Calculated properties

Q: What does HSE06+D3 give for WMo2Se2S4 [R3m]?
A: The formation energy per atom is -0.85 eV/atom.

Task: estimate the HSE06+D3 result for Na2Li2SrBi2 [R-3m].
Answer: formation energy per atom -0.76 eV/atom